DFT results

## O3 bound to hydroxylated monoclinic ZrO2(-111), areal density of bridging OH 4.5/nm², coverage 0.75 per nm², intact
ωB97M-V//r2SCAN+rVV10 results
remark: not checked against measurements
adsorbate binding energy Eb (more negative = stronger binding): -0.62 eV

## AlN(0001) with OH on three of every four top Al atoms and H2O on the fourth, with adsorbed HfCl4, coverage 1.00 per nm², intact
RPBE-D3//r2SCAN+rVV10 results
remark: not checked against measurements; the slab has an unscreened polarization field; the surface is metastable, as it has a lower form; at best metastable, as a reacted form is lower in r2SCAN+rVV10; a bond of the surface opens
adsorbate binding energy Eb (more negative = stronger binding): -1.49 eV

## SiH2(NMe2)2 adsorbed on α-cristobalite SiO2(101) with 4.9 single silanols per nm², coverage 0.61 per nm², intact
ωB97M-V//r2SCAN+rVV10 results
remark: the same calculation in r2SCAN+rVV10 missed its lab check
adsorbate binding energy Eb (more negative = stronger binding): -0.92 eV

## RuCpEt(CO)2 adsorbed on amorphous HfO2 with 6.7 OH per nm², coverage 0.84 per nm², intact
RPBE-D3//r2SCAN+rVV10 results
remark: not checked against measurements; one small patch, and a learned potential made the glass
adsorbate binding energy Eb (more negative = stronger binding): -1.18 eV

## acetic acid adsorbed on Si(111), with one H on each top Si atom, coverage 0.87 per nm², intact
CCSD(T)-corrected RPA+rSE//r2SCAN+rVV10 results
remark: not checked against measurements; at best metastable, as a reacted form is lower in r2SCAN+rVV10
adsorbate binding energy Eb (more negative = stronger binding): -0.21 eV

## GeF4/hydroxylated α-Al2O3(0001), bridging OH density 15.3 nm⁻², coverage 0.73 per nm², intact
RPBE-D3//r2SCAN+rVV10 results
remark: not checked against measurements
adsorbate binding energy Eb (more negative = stronger binding): -1.09 eV

## W(NtBu)2(NMe2)2 adsorbed on Mo(110), with half a layer of O in threefold hollows (2×1), coverage 0.55 per nm², intact
r2SCAN+rVV10 results
remark: not checked against measurements
adsorbate binding energy Eb (more negative = stronger binding): -2.45 eV

## MeOH adsorbed on hydroxylated rutile SnO2(110), with 4.7 terminal OH and 4.7 bridging OH per nm², coverage 0.78 per nm², intact
r2SCAN+rVV10 results
remark: not checked against measurements; depends on the slab's thickness
adsorbate binding energy Eb (more negative = stronger binding): -0.67 eV

## MeCHO adsorbed on bare Cu(111), coverage 1.14 per nm², intact
r2SCAN+rVV10 results
remark: this method missed its lab check
adsorbate binding energy Eb (more negative = stronger binding): -0.51 eV

## aniline adsorbed on 4H-SiC(0001), with one OH on each top Si atom, coverage 1.02 per nm², intact
HSE06-D3//r2SCAN+rVV10 results
remark: not checked against measurements; an idealized termination
adsorbate binding energy Eb (more negative = stronger binding): -0.64 eV

## C2H6 on Al-terminated Al3Ti(110)
RPBE//rev-vdW-DF2 results
remark: the same calculation in rev-vdW-DF2 missed its lab check
adsorption energy ΔE_ads (exothermic negative): 0.08 eV
formation energy with CH4(g) and H2(g) as reference states: 0.91 eV

## SiH3(NiPr2) adsorbed on fluorinated wurtzite ZnO(10-10), with 11.9 F per nm², coverage 0.75 per nm², intact
r2SCAN+rVV10 results
remark: not checked against measurements; the surface is metastable, as it has a lower form; a bond of the surface opens
adsorbate binding energy Eb (more negative = stronger binding): -1.36 eV

## RuO4/cubic TaN(100) adsorption system (bare surface, distorted), coverage 0.65 per nm², intact
r2SCAN+rVV10 results
remark: this method missed its lab check; partly dissociated, with a bond stretched by over 18%; the thin slab distorts; the surface is metastable, as it has a lower form; a bond of the surface opens
adsorbate binding energy Eb (more negative = stronger binding): -12.13 eV

## SiH2I2 on the bare surface of amorphous InGaZnO4, coverage 0.86 per nm², intact
rev-vdW-DF2//r2SCAN+rVV10 results
remark: not checked against measurements; one small patch, and a learned potential made the glass; at best metastable, as a reacted form is lower in r2SCAN+rVV10
adsorbate binding energy Eb (more negative = stronger binding): -1.28 eV

## Al(C2H5)F2 on the mixed aluminum/rhodium-terminated RhAl (110) surface
optB88-vdW//rev-vdW-DF2 results
remark: the same calculation in rev-vdW-DF2 missed its lab check
adsorption energy ΔE_ads (exothermic negative): -2.03 eV
ΔEf [Al(s), CH4(g), HF(g), H2(g) reference]: -3.58 eV

## MeSO3H adsorbed on β-Si3N4(0001) with 6.0 F and 6.0 NH per nm², coverage 0.67 per nm², intact
ωB97M-V//r2SCAN+rVV10 results
remark: not checked against measurements
adsorbate binding energy Eb (more negative = stronger binding): -0.75 eV